Computed values

rev-vdW-DF2 predicts that a sheet of FeBi2Se4 (space group R-3m) (layer count 1) has a density of states within about 0.2 eV of the Fermi level of 0.525 states/eV per atom, a spin polarisation near the Fermi level of -96.35 % and a largest spin moment on one atom of 3.275 μB. GGA-PBEsol gives a (1 0 0) slab of titanium monosilicide (space group Cmmm) (thickness t = 9.0 Å) (remark: doubtful) a density of states within about 0.2 eV of the Fermi level of 0.772 states/eV per atom. GGA-PBEsol predicts that a (1 0 0) slab of indium(III) antimonide (space group Imm2) (thickness t = 14.0 Å) (remark: doubtful) has a density of states within about 0.2 eV of the Fermi level of 0.444 states/eV per atom. WC predicts that a (0 1 0) slab of CoCuSi2 (space group Pmc21) (thickness t = 17.0 Å) has a density of states within about 0.2 eV of the Fermi level of 0.425 states/eV per atom. PBE+D3(BJ) predicts that a sheet of Ta2PdS6 (space group C2/m) (layer count 1) has a density of states within about 0.2 eV of the Fermi level of 0.152 states/eV per atom. GGA-PBE gives D023 titanium trialuminide a density of states within about 0.2 eV of the Fermi level of 0.351 states/eV per atom. GGA-PBE predicts that a (10-10) slab of AuCuSn2 (space group P-3m1) (thickness t = 3.7 Å) (remark: doubtful) has a density of states within about 0.2 eV of the Fermi level of 0.552 states/eV per atom. r2SCAN meta-GGA predicts that a (3 1 1) slab of PdAl2 (space group Fm-3m) (thickness t = 8.9 Å) has a density of states within about 0.2 eV of the Fermi level of 0.455 states/eV per atom.